DFT results

Formula	Space group	Functional	Result
ScRuPtZn	Pmmm	DFT-r2SCAN	field gradient's asymmetry (Ru) 0.32
BaCaLa2Pt	#123	DFT-r2SCAN	field gradient's asymmetry (La) 0.23
MgAgZn2	#99	DFT-r2SCAN	field gradient's asymmetry (Ag) 0.00
BaSr3Ir2	#12	r2SCAN+rVV10	field gradient's asymmetry (Ba) 0.22
La3Ir2PtZn3	P-62m	DFT-r2SCAN	field gradient's asymmetry (La) 0.56; field gradient Vzz (Ir) 19.9 ×10²¹ V/m²; field gradient's asymmetry (Ir) 0.00
Co2Rh5Ir2	#12	DFT-r2SCAN	field gradient's asymmetry (Co) 0.16; field gradient Vzz (Ir) 3.57 ×10²¹ V/m²; field gradient's asymmetry (Ir) 0.13
Tl2HgSnBr4	#12	r2SCAN+rVV10	field gradient's asymmetry (Tl) 0.19; field gradient Vzz (Hg) -3.28 ×10²¹ V/m²; field gradient's asymmetry (Hg) 0.63; quadrupole coupling size (Hg) 30.7 MHz; highest NQR line (Hg) 16.3 MHz
Pb2OsO6	#14	DFT-r2SCAN	field gradient's asymmetry (Pb) 0.07; field gradient Vzz (Os) 3.74 ×10²¹ V/m²; field gradient's asymmetry (Os) 0.85; quadrupole coupling size (Os) 77.8 MHz; highest NQR line (Os) 43.4 MHz
Pt3CuGa	#15	DFT-r2SCAN	field gradient's asymmetry (Cu) 0.19
CaYB	#63	DFT-r2SCAN	field gradient's asymmetry (B) 0.03
LaPtSi	I41md	DFT-r2SCAN	field gradient's asymmetry (Si) 0.18
Sr4GaAl	#123	DFT-r2SCAN	field gradient's asymmetry (Ga) 0.00; field gradient's asymmetry (Al) 0.00
CoRhIr2	#119	DFT-r2SCAN	field gradient's asymmetry (Co) 0.15
YRhIr2B2	#65	DFT-r2SCAN	field gradient's asymmetry (Rh) 0.59; field gradient Vzz (Ir) 18.4 ×10²¹ V/m²; field gradient's asymmetry (Ir) 0.66
Fe2PtCu	#59	DFT-r2SCAN	field gradient's asymmetry (Fe) 0.10; field gradient Vzz (Pt) 5.44 ×10²¹ V/m²; field gradient's asymmetry (Pt) 0.08; field gradient's asymmetry (Cu) 0.10
NaAg2IrCl8	P2/m	r2SCAN+rVV10	field gradient's asymmetry (Ag) 0.34